r²SCAN+rVV10 gives the reaction O-H* + WCl5 → O-WCl4* + HCl at a full inhibitor layer of bis(dimethylamino)dimethylsilane (bound by SiMe2(NMe2)2 + H* → SiC4H12N* + C2H7N; 1.8 per nm²) on amorphous Al2O3 surface bearing 7.2 OH groups per nm² (cell footprint 1.11 nm²) (remark: not checked against measurements; one patch of a glass that a learned potential made; the slab has a lower form; the top may be a constrained point on the way into the layer) an energy of the transition state with respect to the separated reactants of -0.36 eV and a ΔETS = ETS(with inhibitor) − ETS(without inhibitor), best site on each surface of 1.04 eV.
PBEsol on HSE06 geometries predicts that Cr on Hf's site in monoclinic HfO2 [P21/c] (charge +1, spin 1/2, about C1 symmetry, nucleus: Cr with 6 O at 1.64 to 2.22 Å, part of the defect and with the most spin) (remark: not checked against measurements) has a chromium-53 nuclear quadrupole coupling constant (NQCC) of -24.0 MHz.
HSE06 gives V_O in a-In-Ga-Zn-O (In:Ga:Zn = 1:3:2) (site-averaged (3 sites), O site coordinated by 2 Ga + 1 Zn) (remark: a learned potential made the glass; probably too shallow; leaves out levels buried in the valence band) a filled Kohn-Sham defect level relative to the conduction band minimum, charge 0 of -2.32 eV.
HSE06 on r²SCAN geometries predicts that an In atom (bonded to 5 O; 3.81 Å from the defect) at an O vacancy (charge +2; the missing O was bonded to 1 Ga and 2 Zn; nearest metals Zn at 2.0 Å, Zn at 2.0 Å, Ga at 2.6 Å, Ga at 2.9 Å and In at 3.7 Å) in InGaZnO4 with an amorphous structure (remark: such values missed their lab check, which had only other elements; a learned potential made the glass; includes a lasting rearrangement of the glass; the sign means little, as η is near 1) has a QCC C_Q for In-115 of 249 MHz.
r²SCAN-D4//PBE0-D3(BJ) gives the gas-phase reaction [V(OEt)4]2 → 2 V(OEt)4 (remark: not checked against measurements; a ground state's spin is unsure) a dissociation enthalpy (T = 298 K) of 114.4 kJ/mol.
optB88-vdW//rev-vdW-DF2 predicts that H2O adsorbed on Al-terminated theta-CuAl2(001) (remark: the same calculation in rev-vdW-DF2 missed its lab check on binding energies) has an adsorption free energy in the harmonic approximation at 200 °C and 10 Pa of 0.51 eV, an adsorption free energy in the harmonic approximation at 300 °C and 10 Pa of 0.74 eV and an adsorption free energy in the harmonic approximation at 400 °C and 10 Pa of 0.95 eV.
rev-vdW-DF2 predicts that SiHI2_ads → SiHI_ads + I_ads on silicon-terminated Mo3Si(110) (remark: not checked against measurements) has a reaction energy for separately adsorbed reactants and products of -0.04 eV.
PBEsol + Boltzmann transport with a constant relaxation time gives cubic Laves phase LuIr2 (r2SCAN-relaxed structure) (remark: the same calculation in r2SCAN missed its lab check on Hall coefficients for a constant mean free path; the mean Hall coefficient's sign depends on the scattering that is assumed) an ordinary RH at 295 K (low-field limit, negative if electron-like) of -3.64 ×10⁻¹⁰ m³/C.